Computed values

With scalar-relativistic r2SCAN, we obtain for an isolated pair of neutral Rb and Rh atoms (lowest electronic state found, spin-unrestricted) a spin-squared expectation value ⟨S²⟩ at 0.7 Å of 0.00, a spin-squared expectation value ⟨S²⟩ at 0.8 Å of 0.00, a spin-squared expectation value ⟨S²⟩ at 0.9 Å of 0.00, a spin-squared expectation value ⟨S²⟩ at 1 Å of 0.00, a spin-squared expectation value ⟨S²⟩ at 1.1 Å of 0.00 and a spin-squared expectation value ⟨S²⟩ at 1.2 Å of 0.00.